DFT results

[vdW-DF3-opt2] Ni3Cu5In4 (P-3m1), (10-10) surface, 7.4 Å film (remark: doubtful: it includes the strain energy of another functional's geometry): surface energy per unit area = 1.27 J/m2
[r²SCAN] hexagonal Zn6Zr2Ca (P6/mmm, hexagonal), neutral zinc vacancy defect, 27-atom supercell, elemental reference states (remark: doubtful: the cell's symmetry or starting geometry may have kept it from a lower structure): defect formation energy = 1.69 eV
[WC] monoclinic AlGa3N3As (Cm, monoclinic), neutral fluorine interstitial, 32-atom supercell, elemental reference states (remark: doubtful: it includes the strain energy of another functional's geometry): defect formation energy = -2.60 eV
[HSE06] monoclinic AgScSrTe3 (P21/m, monoclinic): theoretical Eg^dir = 1.122 eV
[LDA] tetragonal ZnCdS2 (I-42d, tetragonal) (remark: doubtful: it includes the strain energy of another functional's geometry): ΔHf = -0.76 eV/atom
[r²SCAN] monoclinic Pt2GeSi2 (010) surface (P21/m, monoclinic), 5.4 Å thick film (remark: doubtful: it includes the strain energy of another functional's geometry): surface energy per unit area = 1.37 J/m2
[B3PW91] trigonal Sn2Hf3S7Se3 (P3m1, trigonal), arsenic on the selenium site (site 3 of 3), on 1 of 9 sublattice sites: theoretical maximum gap around the Fermi energy = 0.352 eV, theoretical gap between the highest occupied and lowest unoccupied levels = 0.000 eV
[PBEsol] cubic GaMn4Ti (F-43m, cubic): theoretical band gap = 0.00 eV
[vdW-DF] tetragonal Ga2Pd7Sc (100) surface (I4/mmm, tetragonal), 4.0 Å thick film (remark: doubtful): electronic density of states near the Fermi level (within about 0.2 eV) = 0.454 states/eV per atom
[BEEF-vdW] tetragonal Pd2PtHf (100) surface (I4/mmm, tetragonal), 5.9 Å thick film: E_vac − EF = 4.53 eV
[HSE06] orthorhombic SnGe6Si (Amm2, orthorhombic), neutral antisite silicon on the germanium sublattice (site 2 of 4), 32-atom supercell, elemental reference states (remark: doubtful: it includes the strain energy of another functional's geometry): defect formation energy = 0.05 eV
[r²SCAN] CaIrO3-type MgGeO3, manganese on the germanium site, on 1 of 6 sublattice sites: lattice constant a = 2.809 angstrom, lattice constant b = 9.326 angstrom, lattice constant c = 6.929 angstrom, mean distance between the dopant and its 6 nearest neighbours = 1.906 angstrom, relative change in mean atomic volume = -0.195 %
[r²SCAN] trigonal MnHf2Ba3O9 (P-3m1, trigonal), neutral copper interstitial, 30-atom supercell, elemental reference states (remark: doubtful: it includes the strain energy of another functional's geometry): defect formation energy = 4.33 eV
[BEEF-vdW] tetragonal AlAg4CuCo2 (P4mm, tetragonal) (remark: doubtful): electron spin polarization in an energy window around EF = -34.19 %
[r²SCAN+SOC] hexagonal InAu2Sr (P63/mmc, hexagonal), neutral gold vacancy defect, 32-atom supercell, elemental reference states (remark: doubtful: it includes the strain energy of another functional's geometry): defect formation energy = 0.82 eV
[rVV10] rhombohedral ZrS2 (R-3m, rhombohedral), nanosheet, 4L: average electron effective mass = 0.48 m₀
[HSE06] CsHf2Br9 (P2/c), Se substituting for Br (site 2 of 5), 1 in 36: theoretical maximum gap around the Fermi energy = 1.745 eV, theoretical gap between the highest occupied and lowest unoccupied levels = 1.744 eV, net spin magnetisation per cell = 1 μ_B, max. atomic spin moment ms = 0.604 μ_B
[HSE06] hexagonal Au2InSb (P-6m2, hexagonal): electronic density of states near the Fermi level (within about 0.2 eV) = 0.278 states/eV per atom, mean Fermi velocity ⟨vF⟩ = 11.22 10⁵ m/s
[r²SCAN] monoclinic SnZnTl2S4 (C2, monoclinic): harmonic mean of the directional hole effective masses = 0.680 m₀
[HSE06] tetragonal SnAlCuSe4 (I-4, tetragonal), bismuth on the tin site, on 1 of 5 sublattice sites: theoretical maximum gap around the Fermi energy = 0.986 eV, theoretical gap between the highest occupied and lowest unoccupied levels = 0.547 eV, net spin magnetisation per cell = 1 μ_B, max. atomic spin moment ms = 0.136 μ_B [expt.: undoped SnAlCuSe4 (tetragonal): band gap = 1.9 eV]
[MACE-MPA-0+D3(BJ) (machine-learned potential)] monoclinic K2RbCsCl4 (P2/m, monoclinic), neutral antisite rubidium on the cesium sublattice, 32-atom supercell, elemental reference states: defect formation energy = -0.03 eV
[PBEsol] orthorhombic Al8Rh2Ti (Immm, orthorhombic), neutral aluminum vacancy defect (next to 7 Al, 3 Rh and 1 Ti), cell size N_atoms = 33: electronic density of states near the Fermi level (within about 0.4 eV) = 0.427 states/eV per atom
[PBEsol] TaTi2O6 (P42/mnm): C13 = 154.5 GPa, C33 = 417.1 GPa, C44 = 105.2 GPa, max. atomic spin moment ms = 0.269 μ_B, Poisson's ratio (Voigt–Reuss–Hill average) = 0.301
[HSE06] tetragonal AgTi2ZrN (P4/mmm, tetragonal), neutral titanium vacancy defect, 30-atom supercell, elemental reference states (remark: doubtful: it includes the strain energy of another functional's geometry): defect formation energy = 2.29 eV
[PBEsol] tetragonal Pd2Ta (I4/mmm, tetragonal): bulk modulus B0 = 231 GPa
[rev-vdW-DF2] α-As2Te3 (C2/m), Fe substituting for As (6-fold site), 1 in 12 (remark: doubtful: the moment doesn't fit the electron count, so bands are partly filled on this k-mesh): theoretical gap between the highest occupied and lowest unoccupied levels = 0.000 eV
[HSE06] monoclinic TlKS (100) surface (P21/m, monoclinic), 16.7 Å thick film: theoretical Eg^dir = 2.360 eV
[PBEsol] YCuBi2 (P4/nmm), (100) surface, 6.7 Å film: surface energy per unit area = 0.81 J/m2
[r²SCAN] tetragonal W5NbTa4 (101) surface (P4/mmm, tetragonal), 9.4 Å thick film: electronic density of states near the Fermi level (within about 0.2 eV) = 0.770 states/eV per atom
[HSEsol] tetragonal RuRb2Cl5Br (100) surface (I4mm, tetragonal), 14.1 Å thick film: magnetic moment per atom = 0.22 μ_B/atom
[PBEsol] triclinic AlBr4 (P-1, triclinic), neutral hydrogen interstitial, 30-atom supercell, elemental reference states (remark: doubtful: it includes the strain energy of another functional's geometry): defect formation energy = 2.24 eV
[r²SCAN] monoclinic BiIn4 (010) surface (C2/m, monoclinic), 9.4 Å thick film (remark: doubtful: it includes the strain energy of another functional's geometry): surface energy per unit area = 0.34 J/m2